DFT results

formula & system & theory & remark & ¹⁷O quadrupole coupling constant (C_Q) [MHz] & asymmetry ηQ of the quadrupole coupling tensor \\
\hline
amorphous InGaZnO4 & O atom (bonded to 4 Zn; 3.52 Å from the defect) at interstitial H (charge +1; as a hydroxyl; nearest metals Zn at 2.3 Å, Ga at 2.4 Å, Zn at 2.8 Å, In at 3.0 Å and Ga at 3.1 Å) & DFT-r2SCAN & such values missed their lab check; a learned potential made the glass; the structure isn't a minimum in HSE06; includes a lasting rearrangement of the glass & 3.07 & 0.42 \\